Relaxed structures from a DFT study of an adlayer of atomic Cu on Al/Cu-terminated θ-CuAl2(101)

They can include metastable forms and reference structures, such as a clean host or a free molecule. Learned potentials proposed many of the starting structures, and made any amorphous part.

A slab (Al48Cu42), relaxed in rev-vdW-DF2 with the first 30 atoms held:
90
Lattice="12.0884 0 0 -3.0221 11.6434 0 0 0 22.5" pbc="T T F"
Al 3.979 2.763 6
Al 10.023 2.763 6
Al 0.957 6.644 6
Al 7.001 6.644 6
Al -2.065 10.525 6
Al 3.979 10.525 6
Cu 0 1.254 6.348
Cu 6.044 1.254 6.348
Cu 3.022 5.135 6.348
Cu 9.066 5.135 6.348
Cu 0 9.016 6.348
Cu 6.044 9.016 6.348
Al 0.957 3.626 6.696
Al 7.001 3.626 6.696
Al 3.979 7.507 6.696
Al 10.023 7.507 6.696
Al 0.957 11.388 6.696
Al 7.001 11.388 6.696
Al 2.065 1.235 7.896
Al 8.11 1.235 7.896
Al -0.957 5.116 7.896
Al 5.088 5.116 7.896
Al 2.065 8.997 7.896
Al 8.11 8.997 7.896
Cu 3.022 3.607 8.244
Cu 9.066 3.607 8.244
Cu 0 7.488 8.244
Cu 6.044 7.488 8.244
Cu 3.022 11.369 8.244
Cu 9.066 11.369 8.244
Al 5.021 2.077 8.481
Al 2.039 5.999 8.491
Al 8.027 5.973 8.456
Al 5.04 9.875 8.491
Al 11.225 2.124 8.58
Al -0.976 9.845 8.613
Al 7.066 11.313 9.733
Al 7.087 3.595 9.845
Al 10.065 7.439 9.764
Al 1.09 3.628 9.938
Al 4.077 7.569 9.892
Al 0.994 11.33 9.919
Cu 9.214 1.986 10.139
Cu 5.931 5.847 10.247
Cu -0.012 5.937 10.247
Cu 2.993 1.964 10.256
Al 10.345 4.204 10.301
Cu 9.047 9.756 10.265
Cu 2.969 9.86 10.258
Al 1.131 0.37 10.379
Al 1.234 8.126 10.357
Al 7.105 8.064 10.446
Al 7.274 0.386 10.456
Al 4.154 4.158 10.505
Cu 5.462 2.035 10.872
Cu 8.306 5.751 10.883
Cu 2.39 5.925 10.939
Cu 5.378 9.781 10.965
Cu 9.35 0.397 12.037
Cu 8.602 3.525 11.995
Cu 9.01 7.894 11.994
Al 10.938 2.359 12.219
Cu -0.335 7.623 12.166
Cu 5.375 0.011 12.294
Cu 2.895 0.198 12.284
Cu 0.331 4.524 12.317
Cu 3.362 8.453 12.298
Al -1.519 9.826 12.278
Cu 5.956 4.098 12.376
Al 1.507 2.292 12.526
Al 10.13 5.748 12.483
Al 4.481 6.208 12.497
Cu 0.02 0.26 12.581
Al 7.489 9.973 12.569
Al 1.164 9.591 12.66
Cu 2.837 4.378 12.839
Al 6.912 1.777 13.041
Al 4.161 2.283 12.974
Cu 5.738 8.304 13.019
Al 4.485 10.61 13.148
Al 7.15 6.174 13.158
Al 1.805 6.729 13.293
Cu 9.155 1.874 13.938
Cu 10.404 3.951 14.114
Cu 7.798 3.985 14.203
Cu -1.722 8.051 14.159
Cu -0.33 6.029 14.283
Cu 7.909 8.178 14.314
Cu 9.26 10.219 14.343
Cu 9.149 6.009 14.759

A slab (Al48Cu42), relaxed in rev-vdW-DF2 with the first 30 atoms held:
90
Lattice="12.0884 0 0 -3.0221 11.6434 0 0 0 22.5" pbc="T T F"
Al 3.979 2.763 6
Al 10.023 2.763 6
Al 0.957 6.644 6
Al 7.001 6.644 6
Al -2.065 10.525 6
Al 3.979 10.525 6
Cu 0 1.254 6.348
Cu 6.044 1.254 6.348
Cu 3.022 5.135 6.348
Cu 9.066 5.135 6.348
Cu 0 9.016 6.348
Cu 6.044 9.016 6.348
Al 0.957 3.626 6.696
Al 7.001 3.626 6.696
Al 3.979 7.507 6.696
Al 10.023 7.507 6.696
Al 0.957 11.388 6.696
Al 7.001 11.388 6.696
Al 2.065 1.235 7.896
Al 8.11 1.235 7.896
Al -0.957 5.116 7.896
Al 5.088 5.116 7.896
Al 2.065 8.997 7.896
Al 8.11 8.997 7.896
Cu 3.022 3.607 8.244
Cu 9.066 3.607 8.244
Cu 0 7.488 8.244
Cu 6.044 7.488 8.244
Cu 3.022 11.369 8.244
Cu 9.066 11.369 8.244
Al 5.017 2.094 8.463
Al 2.09 6.031 8.468
Al 8.021 5.983 8.457
Al -1.013 9.859 8.494
Al 11.092 2.026 8.555
Al 5.103 9.853 8.607
Al 1.026 3.507 9.664
Al 10.059 7.502 9.817
Al 7.085 3.624 9.918
Al 4.107 7.48 9.939
Al 1.023 11.294 9.882
Al 7.069 11.346 9.895
Cu -0.006 5.924 10.133
Cu 9.12 1.983 10.212
Cu 3.117 9.777 10.244
Cu 2.954 1.974 10.336
Al 1.162 0.268 10.353
Al 7.28 0.348 10.39
Al 10.437 4.046 10.354
Cu 6.033 5.88 10.419
Al 7.214 8.045 10.376
Al 1.266 8.129 10.367
Cu 8.952 9.773 10.358
Al 4.235 4.16 10.455
Cu 5.423 1.966 10.836
Cu 8.531 5.778 10.834
Cu 2.422 5.794 10.87
Cu -0.742 9.48 10.953
Cu 0.37 4.246 11.872
Cu 8.583 3.625 12.067
Cu 2.915 0.042 12.176
Cu 11.587 0.217 12.189
Cu 9.113 0.489 12.25
Cu 5.504 7.992 12.192
Cu 2.385 11.489 12.178
Cu 8.987 7.95 12.255
Cu 2.997 8.16 12.305
Cu 5.911 4.016 12.415
Al 10.421 5.77 12.429
Al 4.505 10.198 12.444
Al 7.229 9.832 12.477
Al 1.36 1.907 12.557
Cu 2.791 3.954 12.607
Al 0.936 6.591 12.575
Al 10.835 2.477 12.67
Al 4.236 5.971 12.805
Al 6.93 1.72 12.922
Al 7.115 6.258 12.944
Al 0.937 9.588 12.869
Al 4.187 1.996 13.011
Al -2.02 10.164 13.06
Cu -0.968 8.031 13.527
Cu 8.948 2.107 14.146
Cu 0.583 3.7 14.189
Cu 7.737 4.295 14.232
Cu 10.224 4.156 14.449
Cu 2.243 5.552 14.402
Cu 9.185 6.423 14.372
Cu 1.406 7.856 14.509
Cu -0.275 5.965 14.67

A slab (Al48Cu42), relaxed in rev-vdW-DF2 with the first 30 atoms held:
90
Lattice="12.0884 0 0 -3.0221 11.6434 0 0 0 22.5" pbc="T T F"
Al 3.979 2.763 6
Al 10.023 2.763 6
Al 0.957 6.644 6
Al 7.001 6.644 6
Al -2.065 10.525 6
Al 3.979 10.525 6
Cu 0 1.254 6.348
Cu 6.044 1.254 6.348
Cu 3.022 5.135 6.348
Cu 9.066 5.135 6.348
Cu 0 9.016 6.348
Cu 6.044 9.016 6.348
Al 0.957 3.626 6.696
Al 7.001 3.626 6.696
Al 3.979 7.507 6.696
Al 10.023 7.507 6.696
Al 0.957 11.388 6.696
Al 7.001 11.388 6.696
Al 2.065 1.235 7.896
Al 8.11 1.235 7.896
Al -0.957 5.116 7.896
Al 5.088 5.116 7.896
Al 2.065 8.997 7.896
Al 8.11 8.997 7.896
Cu 3.022 3.607 8.244
Cu 9.066 3.607 8.244
Cu 0 7.488 8.244
Cu 6.044 7.488 8.244
Cu 3.022 11.369 8.244
Cu 9.066 11.369 8.244
Al 5.046 2.123 8.437
Al 1.98 6.005 8.392
Al 8.138 6.031 8.519
Al 5.08 9.892 8.464
Al 11.058 2.052 8.568
Al -0.924 9.896 8.62
Al 4.058 7.492 9.703
Al 1.011 3.557 9.758
Al 7.096 3.638 9.838
Al 1.019 11.327 9.836
Al 10.113 7.511 9.851
Al 7.084 11.293 10.04
Cu 6.05 5.917 10.146
Cu 9.007 1.962 10.174
Cu 0.006 5.874 10.247
Cu 2.958 9.72 10.244
Cu 9.187 9.867 10.216
Cu 2.957 1.961 10.262
Al 0.769 0.743 10.356
Al 7.357 8.114 10.432
Al 7.32 0.167 10.454
Al 4.426 4.048 10.465
Al 10.126 4.199 10.468
Al 1.065 8.145 10.452
Cu 2.616 5.69 10.655
Cu 5.471 1.803 10.805
Cu 5.384 9.573 10.894
Cu 8.412 5.919 11.038
Al -0.975 10.292 11.862
Al 10.655 1.945 12.008
Cu -0.038 3.996 11.978
Cu 3.154 7.87 11.991
Cu 3.743 0.537 12.22
Cu 2.522 3.662 12.164
Cu 9.38 8.419 12.232
Al 7.487 2.345 12.334
Cu 6.331 4.67 12.277
Cu 5.611 7.482 12.272
Cu 8.73 11.343 12.36
Cu 8.89 0.044 12.526
Al 10.483 6.12 12.507
Al 1.273 6.004 12.578
Al 1.621 9.919 12.669
Cu 6.173 0.296 12.772
Cu -0.18 8.129 12.773
Al 4.101 5.598 12.893
Al 7.139 9.483 12.873
Al 1.594 1.416 12.973
Al 4.73 2.72 13.07
Cu 8.648 4.397 13.077
Al 4.316 9.751 13.182
Al 7.682 6.748 13.383
Cu 9.208 2.068 14.01
Cu 1.918 7.834 14.097
Cu 11.61 1.581 14.211
Cu 1.067 3.573 14.176
Cu 10.782 3.925 14.201
Cu -0.041 6.031 14.576
Cu 2.418 5.504 14.699
Cu 9.556 5.967 14.776

A slab (Al48Cu42), relaxed in rev-vdW-DF2 with the first 30 atoms held:
90
Lattice="12.0884 0 0 -3.0221 11.6434 0 0 0 22.5" pbc="T T F"
Al 3.979 2.763 6
Al 10.023 2.763 6
Al 0.957 6.644 6
Al 7.001 6.644 6
Al -2.065 10.525 6
Al 3.979 10.525 6
Cu 0 1.254 6.348
Cu 6.044 1.254 6.348
Cu 3.022 5.135 6.348
Cu 9.066 5.135 6.348
Cu 0 9.016 6.348
Cu 6.044 9.016 6.348
Al 0.957 3.626 6.696
Al 7.001 3.626 6.696
Al 3.979 7.507 6.696
Al 10.023 7.507 6.696
Al 0.957 11.388 6.696
Al 7.001 11.388 6.696
Al 2.065 1.235 7.896
Al 8.11 1.235 7.896
Al -0.957 5.116 7.896
Al 5.088 5.116 7.896
Al 2.065 8.997 7.896
Al 8.11 8.997 7.896
Cu 3.022 3.607 8.244
Cu 9.066 3.607 8.244
Cu 0 7.488 8.244
Cu 6.044 7.488 8.244
Cu 3.022 11.369 8.244
Cu 9.066 11.369 8.244
Al 8.012 5.95 8.447
Al 2.035 5.984 8.544
Al 5.041 9.867 8.483
Al 5.092 2.084 8.608
Al 11.169 2.102 8.585
Al -0.984 9.857 8.609
Al 10.025 7.492 9.706
Al 0.996 11.299 9.822
Al 7.069 11.342 9.817
Al 7.071 3.516 9.91
Al 1.117 3.629 9.949
Al 4.082 7.531 9.917
Cu 3.057 1.97 10.187
Cu 9.168 1.969 10.237
Al 1.085 0.522 10.284
Cu 6.015 5.832 10.255
Cu -0.043 5.96 10.281
Al 1.128 8.229 10.342
Cu 2.989 9.834 10.287
Cu 9.073 9.825 10.332
Al 7.192 0.421 10.359
Al 10.423 4.115 10.356
Al 4.171 4.209 10.401
Al 7.122 8.068 10.406
Cu 8.444 5.791 10.837
Cu 5.399 9.778 10.919
Cu 2.312 6.014 11.044
Cu 5.403 0.109 12.026
Cu 8.627 3.636 12.009
Cu 8.972 7.934 11.996
Cu 2.926 0.115 12.137
Al -1.223 9.544 12.12
Cu 8.993 0.334 12.164
Cu 5.997 4.101 12.245
Al 10.931 2.104 12.277
Cu 0.378 4.404 12.301
Cu 3.167 8.15 12.283
Al 4.323 2.213 12.423
Al 10.383 5.925 12.366
Cu 0.393 0.033 12.465
Al 4.507 6.087 12.513
Cu 0.363 7.506 12.505
Al 7.442 9.963 12.521
Al 1.55 2.186 12.593
Cu 2.936 4.169 12.618
Al 6.939 1.831 12.818
Al 1.352 9.746 12.771
Cu 5.676 8.242 12.889
Al 7.181 6.171 13.033
Al 4.192 10.359 13.022
Al 2.057 6.184 13.683
Cu 10.422 3.945 13.926
Cu 10.697 0.257 14.04
Cu 9.039 1.982 13.985
Cu -1.623 7.934 14.026
Cu 7.711 4.03 14.179
Cu 9.348 10.061 14.22
Cu 7.903 8.124 14.252
Cu -0.276 5.913 14.368
Cu 9.178 5.961 14.607

A slab (Al48Cu42), relaxed in rev-vdW-DF2 with the first 30 atoms held:
90
Lattice="12.0884 0 0 -3.0221 11.6434 0 0 0 22.5" pbc="T T F"
Al 3.979 2.763 6
Al 10.023 2.763 6
Al 0.957 6.644 6
Al 7.001 6.644 6
Al -2.065 10.525 6
Al 3.979 10.525 6
Cu 0 1.254 6.348
Cu 6.044 1.254 6.348
Cu 3.022 5.135 6.348
Cu 9.066 5.135 6.348
Cu 0 9.016 6.348
Cu 6.044 9.016 6.348
Al 0.957 3.626 6.696
Al 7.001 3.626 6.696
Al 3.979 7.507 6.696
Al 10.023 7.507 6.696
Al 0.957 11.388 6.696
Al 7.001 11.388 6.696
Al 2.065 1.235 7.896
Al 8.11 1.235 7.896
Al -0.957 5.116 7.896
Al 5.088 5.116 7.896
Al 2.065 8.997 7.896
Al 8.11 8.997 7.896
Cu 3.022 3.607 8.244
Cu 9.066 3.607 8.244
Cu 0 7.488 8.244
Cu 6.044 7.488 8.244
Cu 3.022 11.369 8.244
Cu 9.066 11.369 8.244
Al 11.089 2.042 8.546
Al 5.04 2.112 8.462
Al 2.088 6.042 8.47
Al 8.055 6.004 8.482
Al 5.056 9.887 8.467
Al -0.991 9.806 8.603
Al 1.025 3.529 9.681
Al 1.003 11.341 9.848
Al 7.11 3.631 9.876
Al 10.066 7.449 9.867
Al 7.155 11.376 9.907
Al 4.151 7.593 9.998
Cu 9.127 1.962 10.216
Cu 0.02 5.933 10.162
Al 1.191 0.261 10.31
Cu 2.971 1.994 10.288
Al 10.351 4.108 10.328
Cu 5.993 5.862 10.296
Cu 9.035 9.7 10.264
Cu 2.972 9.819 10.29
Al 7.23 0.365 10.44
Al 1.117 8.179 10.408
Al 4.2 4.179 10.492
Al 7.151 8.038 10.476
Cu 5.456 2.054 10.839
Cu 8.407 5.778 10.924
Cu 2.499 5.919 10.851
Cu 5.435 9.853 10.863
Cu 0.216 4.201 11.868
Cu 8.614 3.578 12.072
Cu 5.28 0.006 12.198
Cu 2.872 0.143 12.154
Cu 11.692 0.116 12.182
Cu 9.14 0.377 12.257
Cu 6.023 4.118 12.321
Cu 8.963 7.896 12.279
Cu 2.913 8.191 12.314
Al 1.335 2.005 12.449
Al 10.413 5.82 12.398
Al -1.764 9.936 12.444
Al 10.792 2.335 12.581
Cu 2.625 4.133 12.633
Al 0.997 6.437 12.627
Cu 5.378 8.145 12.578
Al 7.296 9.783 12.658
Al 4.234 5.991 12.845
Al 4.115 2.225 12.92
Al 0.941 9.694 12.905
Al 6.877 1.735 12.961
Al 4.185 10.379 12.954
Al 7.025 6.378 13.072
Cu -0.898 7.975 13.499
Cu 8.927 2.063 14.108
Cu 0.578 3.692 14.19
Cu 7.725 4.298 14.195
Cu 10.231 4.099 14.327
Cu 9.194 6.359 14.392
Cu 1.433 7.871 14.468
Cu 2.221 5.546 14.582
Cu -0.3 5.936 14.708

A slab (Al48Cu42), relaxed in rev-vdW-DF2 with the first 30 atoms held:
90
Lattice="12.0884 0 0 -3.0221 11.6434 0 0 0 22.5" pbc="T T F"
Al 3.979 2.763 6
Al 10.023 2.763 6
Al 0.957 6.644 6
Al 7.001 6.644 6
Al -2.065 10.525 6
Al 3.979 10.525 6
Cu 0 1.254 6.348
Cu 6.044 1.254 6.348
Cu 3.022 5.135 6.348
Cu 9.066 5.135 6.348
Cu 0 9.016 6.348
Cu 6.044 9.016 6.348
Al 0.957 3.626 6.696
Al 7.001 3.626 6.696
Al 3.979 7.507 6.696
Al 10.023 7.507 6.696
Al 0.957 11.388 6.696
Al 7.001 11.388 6.696
Al 2.065 1.235 7.896
Al 8.11 1.235 7.896
Al -0.957 5.116 7.896
Al 5.088 5.116 7.896
Al 2.065 8.997 7.896
Al 8.11 8.997 7.896
Cu 3.022 3.607 8.244
Cu 9.066 3.607 8.244
Cu 0 7.488 8.244
Cu 6.044 7.488 8.244
Cu 3.022 11.369 8.244
Cu 9.066 11.369 8.244
Al 5.004 2.072 8.482
Al 7.991 5.936 8.474
Al 2.043 5.991 8.546
Al 5.083 9.899 8.512
Al 11.169 2.105 8.609
Al -0.932 9.87 8.633
Al 9.977 7.459 9.656
Al 7.036 3.598 9.849
Al 4.078 7.497 9.792
Al 1.045 3.633 9.862
Al 7.089 11.342 9.901
Al 1 11.373 9.912
Cu 9.097 2.023 10.163
Cu -0.049 5.984 10.23
Cu 9.098 9.741 10.21
Cu 2.996 9.858 10.209
Al 4.145 4.263 10.349
Cu 6.015 5.886 10.274
Al 1.175 8.215 10.325
Al 7.186 0.424 10.431
Al 0.98 0.484 10.428
Cu 2.926 2.005 10.424
Al 10.254 4.329 10.407
Al 7.099 8.172 10.392
Cu 5.353 2.048 10.891
Cu 8.395 5.942 10.92
Cu 5.365 9.851 10.988
Cu 2.34 5.993 11.084
Al 10.952 2.096 11.757
Al -1.106 9.087 11.829
Cu 8.436 3.673 12.014
Cu 3.232 8.21 11.991
Cu 8.993 0.48 12.216
Cu 0.475 4.528 12.159
Cu -0.164 11.525 12.204
Cu 2.347 11.596 12.193
Cu 5.848 4.042 12.261
Cu 8.58 8.2 12.361
Cu 3.057 4.03 12.545
Al 10.299 6.369 12.474
Cu 0.526 7.309 12.486
Cu -2.633 10.803 12.486
Al 4.546 6.063 12.567
Al 1.393 2.198 12.672
Cu 5.933 8.098 12.735
Al 1.349 9.568 12.948
Al 7.174 10.163 13.006
Al 6.893 1.669 13.055
Al 4.158 1.949 13.182
Al 7.374 6.076 13.243
Al 4.28 10.287 13.194
Cu 11.196 0.745 13.77
Cu 9.206 2.234 13.925
Al 2.184 6.061 13.851
Cu -0.636 3.2 13.952
Cu 1.564 0.39 14.218
Cu 7.292 3.808 14.225
Cu 9.527 4.767 14.162
Cu -0.236 5.637 14.22
Cu 3.915 7.89 14.228

A slab (Al48Cu45), relaxed in rev-vdW-DF2 with the first 30 atoms held:
93
Lattice="12.0884 0 0 -3.0221 11.6434 0 0 0 22.5" pbc="T T F"
Al 3.979 2.763 6
Al 10.023 2.763 6
Al 0.957 6.644 6
Al 7.001 6.644 6
Al -2.065 10.525 6
Al 3.979 10.525 6
Cu 0 1.254 6.348
Cu 6.044 1.254 6.348
Cu 3.022 5.135 6.348
Cu 9.066 5.135 6.348
Cu 0 9.016 6.348
Cu 6.044 9.016 6.348
Al 0.957 3.626 6.696
Al 7.001 3.626 6.696
Al 3.979 7.507 6.696
Al 10.023 7.507 6.696
Al 0.957 11.388 6.696
Al 7.001 11.388 6.696
Al 2.065 1.235 7.896
Al 8.11 1.235 7.896
Al -0.957 5.116 7.896
Al 5.088 5.116 7.896
Al 2.065 8.997 7.896
Al 8.11 8.997 7.896
Cu 3.022 3.607 8.244
Cu 9.066 3.607 8.244
Cu 0 7.488 8.244
Cu 6.044 7.488 8.244
Cu 3.022 11.369 8.244
Cu 9.066 11.369 8.244
Al 5.056 2.114 8.436
Al 1.986 5.951 8.452
Al 8.094 6.019 8.503
Al 5.056 9.873 8.498
Al 11.094 2.044 8.586
Al -0.944 9.849 8.609
Al 1.012 3.527 9.802
Al 1.039 11.324 9.844
Al 7.106 3.617 9.863
Al 4.082 7.532 9.891
Al 10.111 7.455 9.866
Al 7.082 11.345 9.93
Cu 2.998 1.947 10.141
Cu 9.029 1.996 10.182
Cu 5.99 5.873 10.223
Cu 9.158 9.748 10.211
Al 10.293 4.211 10.257
Cu 0.004 5.872 10.284
Al 1.328 7.974 10.348
Cu 2.961 9.769 10.311
Al 7.313 0.229 10.432
Al 1.148 0.353 10.455
Al 4.332 4.042 10.455
Al 7.221 8.095 10.495
Cu 5.444 1.865 10.813
Cu 2.572 5.709 10.812
Cu 5.41 9.685 10.941
Cu 8.371 5.894 10.967
Cu -0.167 3.612 12.028
Cu -0.449 7.902 12.023
Cu 2.391 3.41 12.142
Cu 8.867 3.767 12.094
Cu 3.204 0.499 12.186
Cu 6.241 4.245 12.226
Cu 5.258 7.475 12.223
Cu 9.074 8.201 12.184
Cu 8.365 11.155 12.154
Al 10.382 1.692 12.25
Al 1.285 9.767 12.438
Cu 5.735 0.081 12.476
Al 7.266 1.975 12.638
Al 0.972 5.755 12.637
Al 10.267 5.891 12.575
Al -1.361 10.189 12.585
Cu 2.81 7.521 12.652
Cu 5.633 11.494 12.774
Al 4.051 5.311 12.985
Al 3.971 9.637 13.027
Al 0.936 1.372 13.117
Al 4.528 2.486 13.08
Al 7.247 6.305 13.225
Al 6.737 9.293 13.219
Cu 10.487 3.779 14.116
Cu 0.887 7.909 14.144
Cu 0.963 3.717 14.209
Cu 7.796 4.007 14.231
Cu 8.966 10.045 14.215
Cu 9.042 1.825 14.271
Cu -1.606 7.988 14.278
Cu -0.342 5.831 14.743
Cu 2.225 5.842 14.665
Cu 8.053 7.921 14.789
Cu 9.264 5.845 14.855

A slab (Al48Cu45), relaxed in rev-vdW-DF2 with the first 30 atoms held:
93
Lattice="12.0884 0 0 -3.0221 11.6434 0 0 0 22.5" pbc="T T F"
Al 3.979 2.763 6
Al 10.023 2.763 6
Al 0.957 6.644 6
Al 7.001 6.644 6
Al -2.065 10.525 6
Al 3.979 10.525 6
Cu 0 1.254 6.348
Cu 6.044 1.254 6.348
Cu 3.022 5.135 6.348
Cu 9.066 5.135 6.348
Cu 0 9.016 6.348
Cu 6.044 9.016 6.348
Al 0.957 3.626 6.696
Al 7.001 3.626 6.696
Al 3.979 7.507 6.696
Al 10.023 7.507 6.696
Al 0.957 11.388 6.696
Al 7.001 11.388 6.696
Al 2.065 1.235 7.896
Al 8.11 1.235 7.896
Al -0.957 5.116 7.896
Al 5.088 5.116 7.896
Al 2.065 8.997 7.896
Al 8.11 8.997 7.896
Cu 3.022 3.607 8.244
Cu 9.066 3.607 8.244
Cu 0 7.488 8.244
Cu 6.044 7.488 8.244
Cu 3.022 11.369 8.244
Cu 9.066 11.369 8.244
Al 5.029 2.1 8.481
Al 7.976 5.935 8.468
Al 2.05 5.977 8.519
Al 5.086 9.898 8.506
Al 11.174 2.083 8.586
Al -0.975 9.819 8.583
Al 9.98 7.392 9.683
Al 1.079 3.586 9.839
Al 4.062 7.481 9.796
Al 7.072 3.591 9.869
Al 7.08 11.315 9.895
Al 1.004 11.37 9.929
Cu -0.023 5.95 10.14
Cu 9.168 1.964 10.152
Cu 2.986 9.863 10.155
Cu 2.966 2.01 10.331
Cu 5.988 5.849 10.295
Al 1.189 8.216 10.327
Cu 9.025 9.731 10.273
Al 1.297 0.201 10.363
Al 7.221 0.397 10.448
Al 10.413 4.099 10.391
Al 4.128 4.256 10.447
Al 7.076 8.075 10.515
Cu 5.406 2.054 10.88
Cu 8.389 5.73 10.898
Cu 2.332 5.978 11.05
Cu 5.295 9.756 10.99
Al -0.896 9.244 11.62
Cu 11.61 0.263 12.016
Cu 8.539 3.49 12.03
Cu 0.307 4.487 12.047
Cu 9.092 7.884 11.989
Cu 3.163 8.266 11.958
Cu 9.061 0.504 12.189
Cu 2.281 11.555 12.176
Cu 5.865 4.072 12.381
Al 1.367 1.926 12.48
Cu -0.257 11.465 12.532
Cu 2.777 3.983 12.569
Al 10.185 5.656 12.592
Al 0.615 7.012 12.592
Al 10.837 2.465 12.678
Al 7.199 10.017 12.674
Al 4.268 6.047 12.8
Al 6.808 1.726 13.037
Al 4.06 1.967 12.985
Cu 5.547 8.215 13.027
Al 7.069 6.218 13.082
Al 4.246 10.409 13.206
Cu -2.428 10.112 13.293
Al 1.324 9.676 13.387
Cu -1.381 7.956 13.896
Cu 8.931 1.949 14.138
Cu 8.048 8.275 14.139
Cu 0.639 3.609 14.232
Cu 7.676 4.084 14.203
Cu 2.118 5.744 14.16
Cu 3.32 8.06 14.296
Cu 10.222 3.938 14.551
Cu -0.385 5.82 14.61
Cu 9.078 6.119 14.701
Cu 0.971 7.819 14.896

A slab (Al48Cu45), relaxed in rev-vdW-DF2 with the first 30 atoms held:
93
Lattice="12.0884 0 0 -3.0221 11.6434 0 0 0 22.5" pbc="T T F"
Al 3.979 2.763 6
Al 10.023 2.763 6
Al 0.957 6.644 6
Al 7.001 6.644 6
Al -2.065 10.525 6
Al 3.979 10.525 6
Cu 0 1.254 6.348
Cu 6.044 1.254 6.348
Cu 3.022 5.135 6.348
Cu 9.066 5.135 6.348
Cu 0 9.016 6.348
Cu 6.044 9.016 6.348
Al 0.957 3.626 6.696
Al 7.001 3.626 6.696
Al 3.979 7.507 6.696
Al 10.023 7.507 6.696
Al 0.957 11.388 6.696
Al 7.001 11.388 6.696
Al 2.065 1.235 7.896
Al 8.11 1.235 7.896
Al -0.957 5.116 7.896
Al 5.088 5.116 7.896
Al 2.065 8.997 7.896
Al 8.11 8.997 7.896
Cu 3.022 3.607 8.244
Cu 9.066 3.607 8.244
Cu 0 7.488 8.244
Cu 6.044 7.488 8.244
Cu 3.022 11.369 8.244
Cu 9.066 11.369 8.244
Al 4.988 2.069 8.42
Al 2.001 5.958 8.433
Al 8.036 6.004 8.458
Al 11.086 2.015 8.57
Al -1.005 9.822 8.604
Al 5.061 9.812 8.578
Al 1.037 3.502 9.777
Al 10.114 7.444 9.804
Al 1.016 11.316 9.802
Al 7.114 3.605 9.851
Al 7.083 11.27 9.895
Cu 9.068 1.931 10.209
Al 4.261 7.628 10.163
Cu 2.983 9.763 10.213
Cu 2.972 1.958 10.321
Al 10.373 4.096 10.29
Cu 0.052 5.843 10.269
Al 1.405 7.939 10.323
Cu 9.037 9.737 10.325
Al 7.357 0.183 10.368
Al 1.174 0.28 10.393
Al 4.373 4.016 10.403
Cu 6.021 5.84 10.422
Al 7.166 8.067 10.421
Cu 2.718 5.818 10.74
Cu 5.52 1.858 10.756
Cu 8.485 5.79 10.833
Cu -0.404 7.744 11.947
Cu 8.689 3.671 12.031
Cu 0.043 3.935 12.026
Cu 3.207 0.169 12.112
Al 10.693 1.998 12.114
Cu 2.58 3.808 12.149
Cu 9.064 7.92 12.085
Cu 9.088 0.074 12.202
Cu 2.629 11.566 12.19
Cu 6.137 3.847 12.307
Al 4.422 9.778 12.305
Al -1.394 9.869 12.326
Cu 8.692 11.488 12.337
Cu 5.646 7.616 12.445
Al 10.341 5.746 12.537
Al 1.343 9.584 12.484
Al 1.211 5.986 12.639
Al 1.284 1.806 12.727
Cu 3.111 7.708 12.814
Al 7.098 9.605 12.829
Al 7.208 1.68 12.863
Al 4.318 5.5 12.887
Al 4.318 2.205 12.97
Al 7.307 5.812 13.113
Cu 9.315 1.646 14.104
Cu 10.583 3.732 14.082
Cu -1.226 11.52 14.107
Cu 1.139 3.867 14.216
Cu -1.59 7.843 14.191
Cu 0.938 7.885 14.191
Cu 9.113 9.857 14.223
Cu 7.957 3.698 14.305
Cu 7.899 7.773 14.324
Cu 2.449 5.929 14.646
Cu -0.28 5.803 14.697
Cu 9.256 5.754 14.771
